First-principles data

formula & case & functional & remark & dopant or impurity segregation energy, bulk Mo substitutional site as zero (negative if trapped) [eV] \\
\hline
Pd at the Σ5 (001) twist GB in bcc Mo & substitutional at the most compressed Mo site, one solute per 0.99 nm² & r²SCAN & this method missed its lab check & -0.82 \\